First-principles data

GeBi2S4 (space group R-3m, rhombohedral) was studied in DFT-LDA, where its heat of formation equals -0.37 eV atom⁻¹.